compound	space group	case	method	remark	result
(10-1) yttrium titanium tantalate surface	Cm	-	r2SCAN	-	surface energy 0.91 J/m²
Fe2CoAs2P4	P2_1/c	-	HSE06	-	computed least direct gap 1.11 eV
(211) Th3Sb4 surface	I-43d	-	r2SCAN	-	surface energy 0.98 J/m²
SrZn2(AsO4)2	P2_1/c	-	r2SCAN	-	density 4.24 g/cm³; energy above competing phases -23 meV/atom; cohesive energy 4.44 eV/atom
NaPb2Mn2V3O12	I-42d	-	r2SCAN+U	-	volume 13.2 Å³ per atom
Ga2Al2Hf3Sn2O16	C2/m	-	r2SCAN, harmonic	-	lowest optical phonon at Γ (negative if imaginary) by r2SCAN 62 cm⁻¹; highest phonon at Γ without the LO shift by r2SCAN 799 cm⁻¹; lowest phonon among the waves that double the cell (negative if imaginary) by r2SCAN 35 cm⁻¹; most imaginary phonon (negative, or 0 if there is none) by r2SCAN 0 cm⁻¹; top of the phonon spectrum by r2SCAN 801 cm⁻¹; mean phonon frequency by r2SCAN 390 cm⁻¹
In2Ti9N8	P-3m1	-	PBEsol	-	bulk modulus 216 GPa
CaTh2Ni2	P-6m2	-	r2SCAN	-	formation energy -0.15 eV per atom
Cu3Sn4	R-3m	-	r2SCAN	-	formation energy 0.06 eV per atom
ordered Ge0.75Si0.25S2	I-4	-	HSE06	-	complexity factor of the holes in HSE06 1.5; hole mass in HSE06, in the lightest direction 2.54 mₑ; hole mass in HSE06, in the heaviest direction 5.72 mₑ; least vertical distance from the holes' band to the next, near its edge, in HSE06 0.00 eV; assured complexity factor of the holes in HSE06 1.5; assured density-of-states mass of the holes in HSE06 3.61 mₑ
Ba3CdCo2O6	C2	-	r2SCAN+U	-	largest atomic moment 2.40 μB; magnetisation 0.00 T; lead of parallel spins over the best other order -52 meV per magnetic atom
PtGeS	P2_13	-	r2SCAN+rVV10	-	computed band gap 1.23 eV
CdGa4ON4	R3m	-	r2SCANh	-	magnetic moment 0.00 μB per atom
ordered In0.5Al0.5Sb	I-42d	carriers: holes	PBEsol, with HSE06's band energies	-	acoustic phonons' share of the holes' resistance, to the nearest 5% 20 %; holes' density-of-states mass on HSE06's bands 0.48 mₑ
MgZnGa	P6_3mc	-	anisotropic Eliashberg theory in r2SCAN	-	superconducting temperature by anisotropic Eliashberg theory in r2SCAN 1.8 K
V3Ru5CuGe	R3m	-	r2SCAN	-	density 10.02 g/cm³; energy above competing phases -20 meV/atom; cohesive energy 5.67 eV/atom; states at Fermi level 0.11 per eV per atom
BiInSe2	P4/mmm	-	r2SCAN+rVV10	-	plasma frequency along a 4.90 eV; plasma frequency along b 4.90 eV; plasma frequency along c 5.38 eV; highest plasma frequency of any direction 5.38 eV
Pr3HfSb5	P63/mcm	no spin	r2SCAN	-	volume 28.1 Å³ per atom
Ca2Pt6B	Fm-3m	-	r2SCAN	-	phonon-limited resistivity at 300 K along the best direction in r2SCAN 14.94 μΩ cm; ratio of the highest to the lowest resistivity by direction in r2SCAN 1.00; phonon-limited resistivity at 77 K by Ziman's formula in r2SCAN 2.90 μΩ cm; rise of the phonon-limited resistivity with temperature at 300 K in r2SCAN 0.357 % per K; Drude lifetime of the electrons at 300 K in r2SCAN 19.2 fs; plasma energy in r2SCAN 4.13 eV
Mg2PbAs2	P-3m1	-	r2SCAN+rVV10	-	magnetic moment 0.00 μB per atom
Ti2BN	Cmcm	-	r2SCAN	-	density 4.96 g/cm³; energy above competing phases 19 meV/atom; cohesive energy 6.53 eV/atom; states at Fermi level 0.34 per eV per atom
Li4Al4Ti2Nb4WO25	P1	-	r2SCAN	-	volume 11.4 Å³ per atom
CoBO3	Ama2	-	r2SCAN	-	largest atomic moment 1.67 μB; magnetisation 0.00 T; lead of parallel spins over the best other order -61 meV per magnetic atom
Ta4WRu	Cmmm	-	r2SCAN	-	density 16.61 g/cm³; energy above competing phases -19 meV/atom; cohesive energy 7.96 eV/atom; states at Fermi level 0.37 per eV per atom
magnesium niobate	P4_2/mnm	-	r2SCAN	-	magnetic moment 0.00 μB per atom
Rb2NaSbSeS3	Cm	-	r2SCAN+rVV10	-	bulk modulus 20 GPa
Al6Si6B7N7Se6	P3	-	r2SCAN+rVV10	-	volume 17.5 Å³ per atom
(102) LiThSb2 surface	P4/nmm	-	r2SCAN+rVV10	-	work function 3.42 eV
La2MnO4	P42/ncm	-	r2SCAN+U	-	magnetic moment 0.00 μB per atom
Cs2NdIO6	Fm-3m	-	HSE06	4f levels left out	computed least direct gap 3.87 eV
Sc5Pt2Au3Sn3Bi2	Imm2	-	HSE06	-	volume 22.6 Å³ per atom
MgZnTeSe	R3m	-	r2SCAN+rVV10	-	lattice thermal conductivity in its best direction at 300 K by the Boltzmann equation in r2SCAN 15.03 W/(m K)